- Mn_i in amorphous SiO₂, averaged over cells with only the lowest-energy site of each counted: r²SCAN (remark: not checked against measurements; a learned potential made the glass) (+2/+1) charge transition level above the VBM 3.06 eV, (+1/0) charge transition level above the VBM 3.56 eV
- Al-for-S substitution in a freestanding 2H-phase MoS₂ monolayer: rev-vdW-DF2 (remark: such values missed their lab check) (−1/−2) charge transition level above the VBM 2.37 eV, (−1/−2) charge transition level below the CBM -0.64 eV, vacuum-referenced (-1/-2) charge transition level -3.79 eV